Simulation summary

## ZrVGe in I4/mmm, (101) surface, ending in half a plane of Zr over V and, on the other side, ending in half a plane of Zr over Ge
r2SCAN results
avg. surface energy γ_s: 2.51 J/m^2
average isotropic surface stress (positive = tensile): 1.5 N/m

## Cd2MgSe3 in Imm2, (1 0 0) slab, terminated by Cd2MgSe3 over Cd2MgSe3, from the bulk band edges
HSE06 results
EA: 4.32 eV

## hafnium zirconate (HfZrO4) in Pc, Ta_Hf–Al_Zr pair, ordered alloy
HSE06 results
net spin moment at charge +1: 1 Bohr magnetons
net spin moment at charge 0: 0 Bohr magnetons
net spin moment at charge -1: 1 Bohr magnetons
net spin moment at charge -2: 0 Bohr magnetons

## monoclinic zirconium oxide in P2_1/c, O_i defect
r2SCAN with HSE06 band edges results
(+1/+2) level relative to the valence band maximum: 0.83 eV
(0/+1) level relative to the valence band maximum: 0.99 eV
(0/+1) level's depth below the conduction band minimum: 4.22 eV
(−2/0) level relative to the valence band maximum: 2.34 eV
(−2/0) level's depth below the conduction band minimum: 2.87 eV

## Ba3O3S4V2 in P6_3, (10-11) slab, terminated by BaS over V
r2SCAN results
vacuum work function: 3.40 eV

## AgAlCd2O4 in I-42m, (1 1 0) slab, terminated by O over 2 Cd, from the bulk band edges
r2SCAN results
E_vac − E_VBM: 5.57 eV

## lithium aluminum nitride (Li3AlN2) in Ia-3, C_N defect, 24d: 0.22, 0, 0.25
r2SCAN with HSE06 band edges results
unpaired electron number in the q = +3 state: 0.00
unpaired electron number in the q = +1 state: 2
unpaired electron number in the q = 0 state: 1
unpaired electron number in the q = -1 state: 0.00

## BrMoNdO4 in P-1, Br_O defect, 2i position, fractional coordinates 0.19, 0.43, 0.7
r2SCAN with HSE06 band edges results
remark: 4f levels left out
(0/+1) level relative to the valence band maximum: 1.65 eV
(0/+1) level's depth below the conduction band minimum: 1.41 eV

## zinc fluoborate (Zn(BF4)2) in C2/c, (0 1 0) slab, terminated by 2 F over 2 B (out of B2F4), 4 F (out of B2F4), 2 F and Zn
r2SCAN+rVV10 results
specific surface energy: 0.16 J/m^2

## BaCe2FeS5 in I4/mcm, (0 0 1) slab, terminated by 0.5 Ba (out of BaFe) over 2 S and, on the other side, terminated by Ba0.5Fe (out of BaFe) over 2 S
r2SCAN results
avg. surface energy γ_s: 0.85 J/m^2
average isotropic surface stress (positive = tensile): 0.1 N/m

## Cd3HgSe4 in Pmn2_1, Se_i defect
r2SCAN+rVV10 with HSE06 band edges results
ZPL of the conduction-band-to-defect transition (initial charge state +1): 0.78 eV
d_FC (electron capture, initial charge state +1): 0.34 eV
luminescence band maximum for radiative capture of an electron by the defect with charge +1: 0.44 eV
emission linewidth at room temperature for electron capture by the +1 charge state: 0.31 eV

## As2O6Sr in P-31m, Li_Sr defect
r2SCAN with HSE06 band edges results
emission linewidth at room temperature for electron capture by the 0 charge state: 0.75 eV

## Ag2In2S5Zn in Cm, Li_Zn defect, at the chemical potential limit most favorable to the defect
r2SCAN with HSE06 band edges results
formation energy at the VBM for charge state 0: 0.56 eV
formation energy at the VBM for charge state -1: 0.68 eV

## Sc2Pd2In in P4/mbm, (110) surface, ending in half a plane of In over Sc
r2SCAN results
outward displacement of the outermost In atoms relative to the slab centre: -0.12 angstrom

## F6Ga2Mn in C2/c, (0 1 0) slab, terminated by 2 F over 2 F, from the bulk band edges
r2SCAN+U results
E_vac − E_VBM: 8.48 eV

## CaSb2F8 in C2/m, (110) surface, ending in F over F and Sb
r2SCAN+rVV10 results
energy separation of unfilled surface states below the conduction-band bottom: 0.20 eV
average surface stress (f_xx + f_yy)/2 (positive in tension): 0.1 N/m